Calculated properties

Calculations on Na2ScSbSe4 (P2/m) with PBEsol yield a G_Hill of 26.16 GPa, an E_VRH of 65.20 GPa, a ν_VRH of 0.246, a polycrystalline longitudinal elastic wave velocity vl of 4.119 km/s and a polycrystalline shear wave velocity of 2.391 km/s. Calculations on HgMnTe2 (P3m1) with LDA (remark: not the ground state) yield a DOS near EF (about ±0.2 eV) of 0.402 states/eV per atom, an average band velocity magnitude at EF of 2.476 10⁵ m/s, a spin polarisation in the vicinity of the Fermi level of -44.53 % and a maximum site-projected spin moment of 3.917 Bohr magnetons.